Calculated properties

compound	symmetry	system	theory	result
CdBeGe$_2$P$_4$	No. 82	-	AMSET without the carriers' screening of phonons (r²SCAN's bands fitted to HSE06's, with spin-orbit coupling)	share of polar phonons in the pure crystal's scattering of holes at 600 K 88 %; ratio of the best axis's peak power factor with holes at 600 K by AMSET to the worst axis's at that doping 1.1; peak power factor with holes at 600 K by AMSET along the best axis 45.7 μW/(cm K²); conductivity with 10¹⁹ holes per cm³ at 600 K by AMSET 111 S/cm; mobility with 10¹⁹ holes per cm³ at 600 K by AMSET 69 cm²/(V s)
CuBaTe$_2$	No. 14	(10$\bar{1}$) surface	r²SCAN	surface energy 0.27 J/m2